DFT results

AlZr4C3 [P6_3/mmc], dilute Ba solute | r2SCAN meta-GGA | dissolution energy of barium: 1.73 eV | barium solution energy E_sol at saturation: 1.73 eV | ΔV_rel(Ba): 9.5 Å3
Ta3AlC2 [P63/mmc], dilute Ba solute | r2SCAN meta-GGA | dissolution energy of barium: 5.66 eV | barium solution energy E_sol at saturation: 5.86 eV | ΔV_rel(Ba): 14.4 Å3
Ir4Fe3 [I4/mmm], dilute Ba solute | r2SCAN meta-GGA | dissolution energy of barium: 3.71 eV | barium solution energy E_sol at saturation: 4.74 eV | ΔV_rel(Ba): 16.3 Å3